Simulation summary

- the reaction 2 Ni(PF3)4(g) + 4 SiHCl3(g) → Ni2Si(s) + 3 SiCl4(g) + 8 PF3(g) + 2 H2(g): rev-vdW-DF2 (remark: this method missed its lab check, putting depositions too far uphill) electronic reaction energy 2.20 eV, reaction free energy with each gas at 1 bar (200 °C) -3.23 eV, reaction free energy with each gas at 1 bar (300 °C) -4.24 eV, reaction free energy with each gas at 1 bar (400 °C) -5.22 eV
- reaction Rh(C2H4)2Cp(g) + 5/2 N2H4(g) → Rh(s) + 2 C2H4(g) + 5 HCN(g) + 5 H2(g): optB88-vdW//rev-vdW-DF2 (remark: this method missed its lab check, putting depositions too far uphill) electronic reaction energy 5.05 eV, reaction free energy with each gas at 1 bar (200 °C) -2.31 eV, reaction free energy with each gas at 1 bar (300 °C) -3.53 eV, reaction free energy with each gas at 1 bar (400 °C) -4.75 eV
- reaction 2 Ni(EtCp)2(g) + 3 Al(CH3)3(g) → Ni2Al3(s) + 4 cyclo[C(CHCH3)CHCHCHCH](g) + 5/4 C2H4(g) + 13/2 CH4(g): rev-vdW-DF2 (remark: this method missed its lab check, putting depositions too far uphill) electronic reaction energy -3.34 eV, reaction free energy with each gas at 1 bar (200 °C) -7.07 eV, reaction free energy with each gas at 1 bar (300 °C) -7.80 eV, reaction free energy with each gas at 1 bar (400 °C) -8.51 eV
- reaction 3 Mo((CH3)3CN)2(N(CH3)2)2(g) + 5 SiCl4(g) → Mo3Si(s) + 6 CH3C(CH2)CH3(g) + 6 CH3NCH2(g) + 4 SiCl2(g) + 3 N2(g) + 12 HCl(g): r²SCAN+rVV10//rev-vdW-DF2 (remark: this method missed its lab check, putting depositions too far uphill) electronic reaction energy 28.53 eV, reaction free energy with each gas at 1 bar (200 °C) 8.95 eV, reaction free energy with each gas at 1 bar (300 °C) 5.38 eV, reaction free energy with each gas at 1 bar (400 °C) 1.81 eV
- overall reaction 5 MoI₄(g) + 3 SiCl₄(g) + 6 H₂(g) ⟶ Mo₅Si₃(s) + 10 I2(g) + 12 HCl(g): RPBE//rev-vdW-DF2 (remark: this method missed its lab check, putting depositions too far uphill) electronic reaction energy 11.55 eV, reaction free energy with each gas at 1 bar (200 °C) 6.73 eV, reaction free energy with each gas at 1 bar (300 °C) 5.75 eV, reaction free energy with each gas at 1 bar (400 °C) 4.80 eV
- reaction of gaseous ZrCl₄ with 8 SiH₃Cl(g) to give solid ZrSi₂, 6 SiCl₂(g) and 12 H₂(g): rev-vdW-DF2 (remark: this method missed its lab check, putting depositions too far uphill) electronic reaction energy 7.92 eV, reaction free energy with each gas at 1 bar (200 °C) 2.09 eV, reaction free energy with each gas at 1 bar (300 °C) 1.01 eV, reaction free energy with each gas at 1 bar (400 °C) -0.08 eV
- reaction ZrCpCl3(g) + 5 AlH3(N(CH3)3)(g) → ZrAl3(s) + AlCp(g) + AlCl3(g) + 5 N(CH3)3(g) + 15/2 H2(g): RPBE//rev-vdW-DF2 (remark: this method missed its lab check, putting depositions too far uphill) electronic reaction energy 0.17 eV, reaction free energy with each gas at 1 bar (200 °C) -5.04 eV, reaction free energy with each gas at 1 bar (300 °C) -6.04 eV, reaction free energy with each gas at 1 bar (400 °C) -7.05 eV
- reaction Cu(hfac)2(g) → Cu(s) + 11/2 C(s) + 5/2 CF4(g) + 2 CO2(g) + 2 HF(g), hfac: hexafluoroacetylacetonate: optB88-vdW//rev-vdW-DF2 (remark: this method missed its lab check, putting depositions too far uphill) electronic reaction energy -4.75 eV, reaction free energy with each gas at 1 bar (200 °C) -8.67 eV, reaction free energy with each gas at 1 bar (300 °C) -9.42 eV, reaction free energy with each gas at 1 bar (400 °C) -10.16 eV
- the reaction Co(iPr-dad)2(g) + 2 SiH4(g) → CoSi2(s) + 2 iPr-dad(g) + 4 H2(g), iPr-dad: 1,4-diisopropyl-1,4-diazabutadiene: RPBE//rev-vdW-DF2 (remark: this method missed its lab check, putting depositions too far uphill) electronic reaction energy -1.68 eV, reaction free energy with each gas at 1 bar (200 °C) -3.72 eV, reaction free energy with each gas at 1 bar (300 °C) -4.11 eV, reaction free energy with each gas at 1 bar (400 °C) -4.50 eV
- reaction Ni(EtCp)2(g) + 7 N2H4(g) → Ni(s) + 14 HCN(g) + 16 H2(g): r²SCAN+rVV10//rev-vdW-DF2 (remark: this method missed its lab check, putting depositions too far uphill) electronic reaction energy 19.23 eV, reaction free energy with each gas at 1 bar (200 °C) 0.17 eV, reaction free energy with each gas at 1 bar (300 °C) -2.88 eV, reaction free energy with each gas at 1 bar (400 °C) -5.97 eV
- the reaction W(C6H6)2(g) + 18 CH3CH(CH3)OH(g) → W(s) + 18 CH3C(CH3)O(g) + 12 CH4(g): r²SCAN+rVV10//rev-vdW-DF2 (remark: this method missed its lab check, putting depositions too far uphill) electronic reaction energy -1.70 eV, reaction free energy with each gas at 1 bar (200 °C) -12.69 eV, reaction free energy with each gas at 1 bar (300 °C) -14.63 eV, reaction free energy with each gas at 1 bar (400 °C) -16.57 eV
- reaction Al(CH3CH(CH2)CH3)3(g) + Ru(tmm)(CO)3(g) → RuAl(s) + 3 CH3C(CH2)CH3(g) + 4/3 CH3CCH(g) + 3 CO(g) + 11/6 H2(g), tmm: trimethylenemethane: optB88-vdW//rev-vdW-DF2 (remark: this method missed its lab check, putting depositions too far uphill) electronic reaction energy 5.24 eV, reaction free energy with each gas at 1 bar (200 °C) -0.64 eV, reaction free energy with each gas at 1 bar (300 °C) -1.71 eV, reaction free energy with each gas at 1 bar (400 °C) -2.78 eV
- reaction MoCl5(g) + 13/6 SiH3CH3(g) → MoSi2(s) + 1/6 SiCl3CH3(g) + 2 CH4(g) + 9/2 HCl(g): RPBE//rev-vdW-DF2 (remark: this method missed its lab check, putting depositions too far uphill) electronic reaction energy -1.94 eV, reaction free energy with each gas at 1 bar (200 °C) -3.71 eV, reaction free energy with each gas at 1 bar (300 °C) -4.08 eV, reaction free energy with each gas at 1 bar (400 °C) -4.45 eV
- the reaction Cu(acac)2(g) + 6 Al(CH3)2Cl(g) → CuAl(s) + 2 Al(acac)(CH3)2(g) + 3 Al(CH3)Cl2(g) + 5 CH3(g), acac: acetylacetonate: rev-vdW-DF2 (remark: this method missed its lab check, putting depositions too far uphill) electronic reaction energy 3.87 eV, reaction free energy with each gas at 1 bar (200 °C) 1.92 eV, reaction free energy with each gas at 1 bar (300 °C) 1.59 eV, reaction free energy with each gas at 1 bar (400 °C) 1.27 eV
- reaction Mo(N(CH3)2)4(g) + 32/13 BH3(g) → Mo(s) + 32/13 BH2N(CH3)2(g) + 8/13 HN(CH3)2(g) + 6/13 N2(g) + 24/13 CH4(g): r²SCAN+rVV10//rev-vdW-DF2 (remark: this method missed its lab check, putting depositions too far uphill) electronic reaction energy -6.83 eV, reaction free energy with each gas at 1 bar (200 °C) -7.85 eV, reaction free energy with each gas at 1 bar (300 °C) -8.10 eV, reaction free energy with each gas at 1 bar (400 °C) -8.34 eV
- reaction Ru(acac)3(g) + 1/2 H2(g) → Ru(s) + Hacac(g) + 2 CH2CO(g) + 5/2 C2H4(g) + CO2(g), Hacac: acetylacetone (enol), acac: acetylacetonate: optB88-vdW//rev-vdW-DF2 (remark: this method missed its lab check, putting depositions too far uphill) electronic reaction energy 4.03 eV, reaction free energy with each gas at 1 bar (200 °C) -0.38 eV, reaction free energy with each gas at 1 bar (300 °C) -1.22 eV, reaction free energy with each gas at 1 bar (400 °C) -2.04 eV
- reaction Co(EtCp)2(g) + 28 N2O(g) → Co(s) + 14 CO2(g) + 9 H2(g) + 28 N2(g): r²SCAN+rVV10//rev-vdW-DF2 (remark: this method missed its lab check, putting depositions too far uphill) electronic reaction energy -64.89 eV, reaction free energy with each gas at 1 bar (200 °C) -82.31 eV, reaction free energy with each gas at 1 bar (300 °C) -85.35 eV, reaction free energy with each gas at 1 bar (400 °C) -88.46 eV
- reaction 2/3 Rh(s) + Rh(hfac)(CO)2(g) → 5/3 RhF3(s) + 5 C(s) + 2 CO2(g) + HF(g), hfac: hexafluoroacetylacetonate: r²SCAN+rVV10//rev-vdW-DF2 (remark: this method missed its lab check, putting depositions too far uphill) electronic reaction energy -3.15 eV, reaction free energy with each gas at 1 bar (200 °C) -4.04 eV, reaction free energy with each gas at 1 bar (300 °C) -4.20 eV, reaction free energy with each gas at 1 bar (400 °C) -4.36 eV
- Ti₅Si₃ deposition via 5 TiF₄(g) + 13 SiH₃N(CH₃)₂(g) → Ti₅Si₃(s) + 13 CH₃NCH₂(g) + 10 SiF₂(g) + 26 H₂(g): RPBE//rev-vdW-DF2 (remark: this method missed its lab check, putting depositions too far uphill) electronic reaction energy 28.98 eV, reaction free energy with each gas at 1 bar (200 °C) 6.31 eV, reaction free energy with each gas at 1 bar (300 °C) 2.32 eV, reaction free energy with each gas at 1 bar (400 °C) -1.73 eV
- reaction Ti(CH3)2Cp2(g) + 5 Al(CH3)3(g) + 17/2 H2(g) → Al3Ti(s) + 2 AlCp(g) + 17 CH4(g): RPBE//rev-vdW-DF2 (remark: this method missed its lab check, putting depositions too far uphill) electronic reaction energy -10.97 eV, reaction free energy with each gas at 1 bar (200 °C) -11.11 eV, reaction free energy with each gas at 1 bar (300 °C) -11.41 eV, reaction free energy with each gas at 1 bar (400 °C) -11.64 eV
- reaction Pt(acac)2(g) → Pt(s) + 3 C2H2(g) + 4 CO(g) + 4 H2(g), acac: acetylacetonate: r²SCAN+rVV10//rev-vdW-DF2 (remark: this method missed its lab check, putting depositions too far uphill) electronic reaction energy 13.27 eV, reaction free energy with each gas at 1 bar (200 °C) 4.79 eV, reaction free energy with each gas at 1 bar (300 °C) 3.31 eV, reaction free energy with each gas at 1 bar (400 °C) 1.84 eV
- the reaction 5 TaI5(g) + 6 NH3(g) → Ta5N6(s) + 9 H2(g) + 25/2 I2(g): optB88-vdW//rev-vdW-DF2 (remark: this method missed its lab check, putting depositions too far uphill) electronic reaction energy 8.33 eV, reaction free energy with each gas at 1 bar (200 °C) 1.03 eV, reaction free energy with each gas at 1 bar (300 °C) -0.05 eV, reaction free energy with each gas at 1 bar (400 °C) -1.14 eV
- reaction Co(tmeda)Cl2(g) + 3 Al(CH3)3(g) → CoAl(s) + 2 AlCl(g) + 13/2 C2H4(g) + 2 HCN(g) + 15/2 H2(g), tmeda: tetramethylethylenediamine: r²SCAN+rVV10//rev-vdW-DF2 (remark: this method missed its lab check, putting depositions too far uphill) electronic reaction energy 13.10 eV, reaction free energy with each gas at 1 bar (200 °C) 2.77 eV, reaction free energy with each gas at 1 bar (300 °C) 0.99 eV, reaction free energy with each gas at 1 bar (400 °C) -0.78 eV
- reaction Ti(CH3CH(CH3)O)4(g) → Ti(s) + 3 CH3C(CH3)O(g) + CH3CH2CH3(g) + H2O(g): RPBE//rev-vdW-DF2 (remark: this method missed its lab check, putting depositions too far uphill) electronic reaction energy 4.38 eV, reaction free energy with each gas at 1 bar (200 °C) 0.86 eV, reaction free energy with each gas at 1 bar (300 °C) 0.20 eV, reaction free energy with each gas at 1 bar (400 °C) -0.46 eV
- reaction Ti(CH3)Cl3(g) + 2/3 Si3H8(g) → TiSi2(s) + 2/3 H2(g) + CH4(g) + 3 HCl(g): rev-vdW-DF2 (remark: this method missed its lab check, putting depositions too far uphill) electronic reaction energy 0.74 eV, reaction free energy with each gas at 1 bar (200 °C) -0.66 eV, reaction free energy with each gas at 1 bar (300 °C) -0.96 eV, reaction free energy with each gas at 1 bar (400 °C) -1.25 eV
- reaction 1/3 [CuI]3(g) + 1/4 SiH4(g) → Cu(s) + 1/4 SiI4(g) + 1/2 H2(g): RPBE//rev-vdW-DF2 (remark: this method missed its lab check, putting depositions too far uphill) electronic reaction energy -0.22 eV, reaction free energy with each gas at 1 bar (200 °C) -0.21 eV, reaction free energy with each gas at 1 bar (300 °C) -0.21 eV, reaction free energy with each gas at 1 bar (400 °C) -0.21 eV
- the reaction Ir(CH2CHCH2)(CO)3(g) + 6 N2O(g) → Ir(s) + 3 CO2(g) + 3 CO(g) + 5/2 H2(g) + 6 N2(g): optB88-vdW//rev-vdW-DF2 (remark: this method missed its lab check, putting depositions too far uphill) electronic reaction energy -12.36 eV, reaction free energy with each gas at 1 bar (200 °C) -18.06 eV, reaction free energy with each gas at 1 bar (300 °C) -19.08 eV, reaction free energy with each gas at 1 bar (400 °C) -20.10 eV
- reaction 103/5 CuAl(s) + Cu(hfac)(vtms)(g) → 12/5 Cu9Al4(s) + 2/3 Al2O3(s) + 23/12 Al4C3(s) + 2 AlF3(s) + SiC(s) + 13/4 CH4(g), hfac: hexafluoroacetylacetonate, vtms: vinyltrimethylsilane, SiC5H12: r²SCAN+rVV10//rev-vdW-DF2 (remark: this method missed its lab check, putting depositions too far uphill) electronic reaction energy -28.18 eV, reaction free energy with each gas at 1 bar (200 °C) -28.76 eV, reaction free energy with each gas at 1 bar (300 °C) -28.81 eV, reaction free energy with each gas at 1 bar (400 °C) -28.87 eV
- reaction 13 Al(CH3CH(CH2)CH3)3(g) + 3 TiI4(g) → Ti3Al(s) + 12 Al(CH3CH(CH2)CH3)2I(g) + 15/2 CH3CH(CH3)CH3(g) + 15/2 CH3C(CH2)CH3(g): r²SCAN+rVV10//rev-vdW-DF2 (remark: this method missed its lab check, putting depositions too far uphill) electronic reaction energy -0.58 eV, reaction free energy with each gas at 1 bar (200 °C) -9.53 eV, reaction free energy with each gas at 1 bar (300 °C) -11.31 eV, reaction free energy with each gas at 1 bar (400 °C) -13.08 eV
- reaction 3 Ni(dmap)2(g) + 1/2 [AlCl3]2(g) + 3/2 H2(g) → Ni3Al(s) + 3 Hdmap(g) + 3 CH3N(CH3)CH2C(CH3)O(g) + 3 HCl(g), Hdmap: 1-dimethylamino-2-propanol, dmap: 1-dimethylamino-2-propoxide: rev-vdW-DF2 (remark: this method missed its lab check, putting depositions too far uphill) electronic reaction energy 2.23 eV, reaction free energy with each gas at 1 bar (200 °C) -2.27 eV, reaction free energy with each gas at 1 bar (300 °C) -3.15 eV, reaction free energy with each gas at 1 bar (400 °C) -4.02 eV
- reaction Ti(CH3CH(CH3)O)4(g) + 5 AlH(CH3)2(g) → TiAl(s) + 4 Al(CH3CH(CH3)O)(CH3)2(g) + 3/2 H2(g) + 2 CH4(g): rev-vdW-DF2 (remark: this method missed its lab check, putting depositions too far uphill) electronic reaction energy -3.61 eV, reaction free energy with each gas at 1 bar (200 °C) -3.75 eV, reaction free energy with each gas at 1 bar (300 °C) -3.85 eV, reaction free energy with each gas at 1 bar (400 °C) -3.93 eV
- the reaction 5 Al(CH3CH(CH2)CH3)3(g) + NiCp2(g) → NiAl3(s) + 2 Al(CH3CH(CH2)CH3)2Cp(g) + 11 CH3C(CH2)CH3(g) + 11/2 H2(g): optB88-vdW//rev-vdW-DF2 (remark: this method missed its lab check, putting depositions too far uphill) electronic reaction energy 4.80 eV, reaction free energy with each gas at 1 bar (200 °C) -5.50 eV, reaction free energy with each gas at 1 bar (300 °C) -7.33 eV, reaction free energy with each gas at 1 bar (400 °C) -9.16 eV